Simulation summary

r2SCAN gives the (110) surface of LiAgGaF5 (C2/c) an ionization potential of 6.98 eV.